Ag₃NbTaW (Pm) / PBEsol / formation energy 0.40 eV/atom
PdSiSr (P6₃/mmc) / SCAN (remark: doubtful: it includes the strain energy of another functional's geometry) / formation energy -0.73 eV/atom
Ba₄GeP (P4/mmm) / r²SCAN / formation energy -0.82 eV/atom
Ba2Ga4SeS3Te4 (Pm) / PET-MAD-S 1.6 (machine-learned potential) / formation energy -1.16 eV/atom
La₂Mg (C2/c) / HSE06 (remark: doubtful: it includes the strain energy of another functional's geometry) / formation energy -0.03 eV/atom
CoMo₃ (Pm3̄n) / MS1 / formation energy 0.08 eV/atom
AlGaLa (P6̄m2) / r²SCAN / formation energy -0.70 eV/atom
CY₂ (P6₃/mmc) / HSE06 (remark: doubtful: it includes the strain energy of another functional's geometry) / formation energy -0.38 eV/atom
Br₃Fr₂I₂Na₃ (C2/m) / HSE06 / formation energy -1.68 eV/atom
AsPS₄Ti₄ (P2/m) / r2SCAN+rVV10 (remark: doubtful: it includes the strain energy of another functional's geometry) / formation energy -1.37 eV/atom
In₂Se₂Te₂Zn (C2) / MACE-MPA-0 (machine-learned potential) / formation energy -0.50 eV/atom
ordered Cd₀.₂₅Hg₀.₅Zn₀.₂₅Te₀.₇₅S₀.₂₅ (Cm) / rMS-RPBEl (remark: doubtful: it includes the strain energy of another functional's geometry) / formation energy -0.29 eV/atom
Mo₂RuTi₂ (I4/mmm) / RPA@r2SCAN / formation energy -0.39 eV/atom
As₂CuGa₃Te₂ (P4̄m2) / PET-MAD-S 1.6 (machine-learned potential) / formation energy -0.39 eV/atom
Al₃BNi₈ (P422) / MS1 / formation energy -0.16 eV/atom
ordered LaIn₁.₅Ga₀.₅Al₂ (Amm2) / MACE-MPA-0 (machine-learned potential) / formation energy -0.33 eV/atom